perovskite CaSnO3, neutral vacancy on the O sublattice by DFT (r2SCAN) -> M_tot(with vacancy) − M_tot(pristine) 0.00 μB
WC-type VN, neutral vacancy on the N sublattice by DFT (r2SCAN) -> M_tot(with vacancy) − M_tot(pristine) 0.00 μB
LaVO4 [P21/c], neutral vacancy on the O sublattice by DFT (r2SCAN) -> M_tot(with vacancy) − M_tot(pristine) 0.00 μB
CdZn2S3 [Cc], neutral Cd vacancy by r²SCAN+rVV10 -> M_tot(with vacancy) − M_tot(pristine) 0.00 μB